At the PBE0-D3(BJ)//ωB97X-D3(BJ) level, the gas-phase ion-pair formation e⁻ + SiMe2(NMe2) → SiMe2⁺ + NMe2⁻ + e⁻ (remark: not checked against measurements) shows a thermochemical reaction threshold ΔE(0 K) of 10.13 eV.
According to CCSD(T)//ωB97X-D3(BJ), the gas-phase dissociative electron attachment e⁻ + ZrCl3(OSiH3) → ZrCl3 + SiH3O⁻ (remark: not checked against measurements) has a thermochemical reaction threshold ΔE(0 K) of 2.56 eV.
According to ωB97M-V//ωB97X-D3(BJ), the gas-phase dissociative electron attachment e⁻ + RuCpMe → RuMe⁻ + Cp (remark: not checked against measurements; spin-contaminated) has a thermochemical reaction threshold ΔE(0 K) of 3.16 eV.
According to CCSD(T)//ωB97X-D3(BJ), the gas-phase dissociative electron attachment e⁻ + InHBr2 → InHBr + Br⁻ (remark: not checked against measurements) has a thermochemical reaction threshold ΔE(0 K) of 0.13 eV.